First-principles data

We ran rSCAN on LiCuAg2Cl4 [I-42m] (remark: doubtful: it includes the strain energy of another functional's geometry) and found that its mixing energy relative to LiAg₃Cl₄ and LiCu₃Cl₄ in the I4̄2m structure is 4.533 meV/atom.

When a neutral Sn vacancy defect (site 1 of 4) in ordered Sn₀.₄Si₀.₆ [Cm, No. 8] (30-atom cell) is calculated with DFT-PBEsol (remark: doubtful: a label or description may not fit the structure that was computed), the density of states N(E) averaged over approximately E_F ± 0.4 eV is 0.162 states/eV per atom.

We ran DFT-HSE06 on Sn substituting for Sb in SbTe5 [P2/m] (1 in 4) and found that its substitution energy E_sub is -0.31 eV.

We ran r2SCAN+SOC on a Pd-for-Ag substitution (13-fold site) in Ag₂Cu [P4/nmm, No. 129] (1 in 16) and found that its substitution energy E_sub is -0.47 eV.

We ran DFT-PBEsol on a Ni-for-Al substitution in C11b Cr₂Al [I4/mmm, No. 139] (20% Ni) and found that its density of states N(E) averaged over approximately E_F ± 0.4 eV is 0.884 states/eV per atom.

We ran rVV10 on Bi substituting for Zr in ZrTiTe4 [P2/m] (1 in 4) and found that its density of states N(E) averaged over approximately E_F ± 0.4 eV is 0.399 states/eV per atom.

When P substituting for Ge (site 3 of 5) in Ge5Si2C [Pm] (1 in 20) is calculated with GFN1-xTB (tight binding), the density of states N(E) averaged over approximately E_F ± 0.4 eV is 0.208 states/eV per atom.

We ran DFT-PBEsol on Pd substituting for Li in LiSb3O8 [P21/c] (1 in 4) (remark: doubtful: the moment doesn't fit the electron count, so bands are partly filled on this k-mesh) and found that its calculated widest gap in the density of states around E_F is 0.254 eV and its calculated highest occupied to lowest unoccupied eigenvalue gap is 0.000 eV.

When Pd9Ni2Te [P4/mmm] is calculated with DFT-PBEsol, the cell parameter a is 3.894 angstrom and the unit cell dimension c is 11.47 angstrom.

When a Pb-for-Bi substitution in ScTl₂BiS₄ [P2/m, No. 10] (1 in 4) is calculated with rev-vdW-DF2 (remark: doubtful: it includes the strain energy of another functional's geometry), the substitution energy E_sub is 0.34 eV.

When ordered Li₂Te₀.₇₅S₀.₂₅ [Pm3̄m, No. 221] is calculated with DFT-PBEsol, the polycrystalline P-wave velocity is 4.291 km s⁻¹, the polycrystalline transverse sound velocity is 2.601 km s⁻¹ and the Debye temperature from elastic constants is 313.3 K.

When the (112̄0) Ni₃GeSi surface [P6̄m2, No. 187] (11.4 Å film) is calculated with mBEEF, the calculated E_g is 0.00 eV.

We ran DFT-r2SCAN on TiNb₂SiGe₅ [C2, No. 5] and found that its average volume per atom is 15.7 Å³ per atom.

When a Re-for-Ge substitution in stannite Cu₂ZnGeSe₄ (1 in 4) is calculated with HSE03, the calculated widest gap in the density of states around E_F is 0.384 eV, the calculated highest occupied to lowest unoccupied eigenvalue gap is 0.384 eV, the total spin moment m_s of the cell is 1 μ_B and the maximum local spin moment is 0.586 μ_B. Experiment gives undoped Cu2ZnGeSe4 (phase not stated) a band gap of 1.63 eV (direct).

When the (0001) surface of YZr3 [P63/mmc] (7.8 Å film) is calculated with PET-OMat-S (machine-learned potential), the surface energy γ is 1.39 J m⁻².

We ran DFT-PBEsol on the (110) YSc₂InN₄ surface [Imma, No. 74] (9.2 Å film) and found that its calculated E_g is 1.15 eV.

When a Bi-for-Zn substitution in KLiZnO₂ [C2/m, No. 12] (1 in 6) is calculated with DFT (LDA), the total spin moment m_s of the cell is 1 μ_B and the maximum local spin moment is 0.429 μ_B.

When a Cd-for-Hg substitution in CuHgF₅ [P1̄, No. 2] (1 in 4) is calculated with DFT-PBEsol, the maximum local spin moment is 0.904 μ_B.

We ran DFT (LDA) on RbMgSb [P4/nmm, No. 129] (remark: without LO-TO splitting) and found that its ω_max(Γ) is 264 1/cm.

We ran WC on a neutral S vacancy in LiLuS2 [R-3m] (28-atom cell, from the pure elements) (remark: doubtful: it includes the strain energy of another functional's geometry) and found that its formation energy E_f is 5.08 eV.

We ran SCAN+rVV10 on In₃Ga₃NP₄As [P1, No. 1] and found that its calculated E_g is 0.56 eV.

We ran DFT-PBEsol on a Cu-for-Pd substitution in CaPd₂NiGa₄ [R3̄m, No. 166] (1 in 8) (remark: doubtful) and found that its substitution energy E_sub is 0.96 eV.

We ran DFT-PBEsol on ordered Sc₀.₂₅Ga₀.₅Al₀.₂₅N [Pm, No. 6] and found that its average distance between Ga and its 4 nearest neighbours is 1.960 angstrom.

When a Se-for-W substitution in WAs₂ [C2/m, No. 12] (1 in 12) is calculated with r2SCAN+SOC (remark: doubtful: it includes the strain energy of another functional's geometry), the substitution energy E_sub is 2.38 eV.

We ran HISS on Ni substituting for Ti in α-Ti [P63/mmc] (1 in 36) and found that its density of states N(E) averaged over approximately E_F ± 0.4 eV is 0.610 states/eV per atom.

When the (100) TiBi₂ surface [Fddd, No. 70] (8.6 Å film) is calculated with rev-vdW-DF2 (remark: doubtful: it includes the strain energy of another functional's geometry), the surface energy γ is 0.79 J m⁻².

When the (0001) Pd₃NiSb₈ surface [R3̄, No. 148] (3.7 Å film) is calculated with DFT-r2SCAN, the surface energy γ is 0.46 J m⁻².

We ran DFT-r2SCAN on the (010) MnBiO₄ surface [Cmmm, No. 65] (10.1 Å film) and found that its density of states N(E) averaged over approximately E_F ± 0.2 eV is 0.171 states/eV per atom, its spin polarization P close to the Fermi level is 85.47 % and its maximum local spin moment is 3.000 μ_B.

We ran DFT-r2SCAN on a Mo-for-vanadium substitution in Nb₂V₃Rh [P6₃/mmc, No. 194] (5.56% Mo) and found that its cell parameter a is 5.015 angstrom, its unit cell dimension c is 8.374 angstrom, its average bond length at the dopant site (6 nearest neighbors) is 2.557 angstrom and its relative change in mean atomic volume is 0.536 %.

We ran DFT-HSE06 on a neutral Ni-on-Br antisite in FrNiBr₃ [P6₃/mmc, No. 194] (30-atom cell) and found that its calculated highest occupied to lowest unoccupied eigenvalue gap is 1.711 eV, its total spin moment m_s of the cell is 11 μ_B and its maximum local spin moment is 1.647 μ_B.

We ran MS-PBEl on the (110) surface of Mn2AlSi [P4/mmm] (8.1 Å film) (remark: doubtful: it includes the strain energy of another functional's geometry) and found that its surface energy γ is 1.42 J m⁻².

We ran SevenNet-0 (machine-learned potential) on the (0001) surface of Bi3Se3O [P63/m] (9.0 Å film) and found that its surface energy γ is 0.09 J m⁻².